Simulation summary

HSE06 predicts that a sodium substitutional on aluminum in Ga3AlP4 (P-43m) (alloy with ordered site occupancies) (remark: this charge state isn't settled) has a shortest Na–Ga bond length, q = +4 of 2.52 Å, a Δr(Na) from the lattice site, q = +4 of 2.44 Å, a shortest Na–P bond length, q = 0 of 2.61 Å, a Δr(Na) from the lattice site, q = 0 of 0.34 Å, a shortest Na–P bond length, q = -1 of 2.57 Å and a Δr(Na) from the lattice site, q = -1 of 0.24 Å.